SiOCH model surface of methylated a-SiO₂ (2.8 Si-CH₃/nm², 1.4 OH/nm²), reaction Mo(C6H6)2 → Mo(C6H6)* + C6H6, A = 1.45 nm², P = 10 Pa by transition-state theory on HSE06-D3(BJ)//r2SCAN+rVV10 (remark: r2SCAN+rVV10 missed its lab check on sticking probabilities; a lower path may exist; an upper limit; from a constrained structure, not a true saddle; one patch of a glass that a learned potential made; the slab may have a lower form; with estimated vibrations) => log10 of the rate constant of the reaction from the adsorbed state in s⁻¹ (250 °C) -1.7